First-principles data

HSE06 predicts that N on O's site in amorphous InGaZnO4 (cooled at 3 K/ps) (at an O site originally bonded to Ga at 1.85 Å, Zn at 1.97 Å, Zn at 2.14 Å, In at 2.21 Å) (remark: a learned potential made the glass; not checked against measurements, and a related check on crystals missed; the RPA puts such levels lower in energy; one site in one model; includes a lasting rearrangement of the glass) has a transition level below conduction band (+1/-1) of 1.07 eV.